LDA run on Mo1 Re1 S4 (P-6m2), with the lattice vectors of MoReSe₄ finished: mean density of states in a window of roughly ±0.2 eV centred on EF = 0.462 states/eV per atom
r2SCAN run on Cu3 In4 (I4/mmm), under biaxial strain of +1.5% in the (100) plane finished: mean density of states in a window of roughly ±0.2 eV centred on EF = 0.354 states/eV per atom, E_strained − E_unstrained = 2.137 meV atom⁻¹, mean in-plane normal stress in the tension-positive convention = 1.104 GPa